Formula, System, Functional, Remark, Harmonic wavenumber [cm-1]
"hydroxylated α-cristobalite SiO2(101) (single silanols, 4.9 OH/nm²)", "band of the Si-O stretch of OH bonded to Hf and Si (one mode per cell) at the reacting site after the step Hf-O-H* + HfCl4 → Hf-O-HfCl3* + HCl (earlier: HfCl4 binds at O-H and loses Cl as HCl, then H2O replaces the grafted group's Cl with OH, releasing HCl (three times)), in-plane cell area of 1.6 nm²", DFT-PBEsol, "such values missed their lab check in r2SCAN+rVV10; the product may have lower forms; less sure, as it couples to atoms that were held", 803